Computed values

Ru<sub>2</sub>AuAl<sub>3</sub> (P4/mmm, #123), (110) surface, film thickness 4.3 Å by HSE (remark: doubtful: it includes the strain energy of another functional's geometry) => surface energy σ 2.02 J/m²
PdAg<sub>2</sub> (Pnma, #62), (001) surface, film thickness 9.1 Å by r²SCAN => nearest-neighbor distance averaged over all atoms 2.749 angstrom, vertical distance between the film's topmost and bottommost nuclei 7.104 angstrom, shortest interatomic distance 2.705 angstrom
La<sub>2</sub>Au<sub>3</sub>AgSi<sub>4</sub> (P-4m2, #115), neutral point defect O<sub>i</sub>, vs. pure elements, 30 atoms/cell by MACE-MPA-0 (machine-learned potential) => formation energy -2.93 eV
Sc2W2C3 (C2/m), (001) surface, 10.3 Å film by GGA-PBEsol => N(E) within ~0.2 eV of E<sub>F</sub> 0.619 states/eV per atom
Mg4Pt5Al (P4/mmm) by PET-OMAD-S (machine-learned potential) => elastic tensor component C<sub>44</sub> 80.00 GPa, Poisson's ratio ν<sub>H</sub> in the Hill approximation 0.302, longitudinal sound speed in the polycrystalline material 4.261 km/s, transverse elastic wave velocity in the polycrystal 2.270 km/s, Debye temperature derived from elastic moduli 305.2 K
ScCoP (Pnma, #62), (010) surface, film thickness 7.4 Å by r2SCAN+rVV10 (remark: doubtful: the gap is so narrow that the bands may be crossed or inverted) => theoretical band gap E<sub>g</sub> 0.10 eV
scheelite-type BaWO4 (I41/a), neutral W vacancy, 24-atom cell by HSE => theoretical widest gap in the density of states around E<sub>F</sub> 3.062 eV, theoretical electronic gap between occupied and empty levels 3.062 eV, cell spin magnetic moment 6 μ_B, maximum site-projected spin moment 1.290 μ_B
CaPd<sub>6</sub>In<sub>6</sub> (Immm, #71) by r²SCAN => E<sub>form</sub> -0.59 eV/atom
Na<sub>5</sub>H<sub>4</sub>F (R-3m, #166), neutral point defect Na<sub>i</sub>, vs. pure elements, 30 atoms/cell by HSE (remark: doubtful: it includes the strain energy of another functional's geometry) => formation energy 3.53 eV
TiPt<sub>3</sub>Se<sub>8</sub> (P-3m1, #164), neutral point defect F<sub>i</sub>, vs. pure elements, 36 atoms/cell by r2SCAN+D3(BJ) => formation energy -1.92 eV
Cu<sub>2</sub>Al<sub>5</sub>, (101) thin film, ~8 Å thick, outermost Cu replaced by Co by r²SCAN (remark: doubtful) => N(E) within ~0.2 eV of E<sub>F</sub> 0.334 states/eV per atom, maximum site-projected spin moment 1.677 μ_B
MoZnInF<sub>6</sub> (P312, #149), (11-20) surface, film thickness 8.2 Å by HSE => surface energy σ 0.46 J/m²
Sc<sub>2</sub>PdCu<sub>2</sub> (P4/mbm, #127), (101) surface, film thickness 12.3 Å by HSE => workfunction 3.17 eV
TlMo<sub>2</sub>O<sub>2</sub>Cl<sub>7</sub> (P-1, #2), neutral point defect V<sub>O</sub> (site 1 of 2), 24-atom supercell by CAM-B3LYP (remark: doubtful) => theoretical widest gap in the density of states around E<sub>F</sub> 5.059 eV, theoretical electronic gap between occupied and empty levels 5.059 eV, cell spin magnetic moment 4 μ_B, maximum site-projected spin moment 2.448 μ_B
ZnSnSCl2 (Cmcm) by rev-vdW-DF2 => harmonic average of the effective mass of holes over crystal directions 1.433 m₀
Al₂Te₂ClBr (Cm, no. 8), neutral Br self-interstitial (Brᵢ), 36-atom simulation cell, with respect to the elemental phases by DFT-LDA (remark: doubtful: it includes the strain energy of another functional's geometry) => formation energy -0.12 eV
ordered Hg<sub>0.75</sub>Cd<sub>0.25</sub>Te (Pc, #7) by PET-MAD-S 1.6+D3(BJ) (machine-learned potential) => G<sub>VRH</sub> 9.41 GPa, VRH Young's modulus 26.22 GPa, highest zone-center phonon frequency of the computed cell 150.6 cm-1, Poisson's ratio ν<sub>H</sub> in the Hill approximation 0.394, longitudinal sound speed in the polycrystalline material 2.710 km/s, transverse elastic wave velocity in the polycrystal 1.134 km/s
AuGaS<sub>2</sub> (Cc, #9), (010) surface, film thickness 4.2 Å by r²SCAN => theoretical E<sub>g</sub>^dir 1.956 eV
MgSnP (P4/nmm, #129), (100) surface, film thickness 17.5 Å by r²SCAN => nearest-neighbor distance averaged over all atoms 2.514 angstrom, vertical distance between the film's topmost and bottommost nuclei 15.66 angstrom, shortest interatomic distance 2.445 angstrom
α-cristobalite germanium dioxide, (100) surface, film thickness 10.0 Å by GGA-PBEsol => theoretical band gap E<sub>g</sub> 3.22 eV [observed: bulk GeO2 (rutile, P42/mnm): band gap = 4.6 eV]
Rh<sub>3</sub>CoNi<sub>12</sub> (P4/mmm, #123), point defect Pt<sub>Ni</sub> (site 2 of 5), x_Pt = 8.33% by r²SCAN => N(E) within ~0.4 eV of E<sub>F</sub> 1.086 states/eV per atom, DOS spin polarization near E<sub>F</sub> -64.80 %, cell spin magnetic moment 14.21 μ_B, maximum site-projected spin moment 2.073 μ_B
LuMn<sub>2</sub>Ge<sub>2</sub> (I4/mmm, #139), (100) surface, film thickness 5.8 Å by GGA-PBEsol => N(E) within ~0.2 eV of E<sub>F</sub> 0.770 states/eV per atom, DOS spin polarization near E<sub>F</sub> -14.99 %, maximum site-projected spin moment 2.727 μ_B
4Hb-tantalum diselenide (P6<sub>3</sub>/mmc, #194), point defect S<sub>Se</sub> (site 2 of 2), 1 out of 32 by r2SCAN+D3(BJ) (remark: doubtful: the cells may differ in a second way, such as a distortion that only some of them made, so their differences needn't come from the stated change) => N(E) within ~0.4 eV of E<sub>F</sub> 0.498 states/eV per atom
baryte-type cesium permanganate by HSE => theoretical E<sub>g</sub>^dir 3.732 eV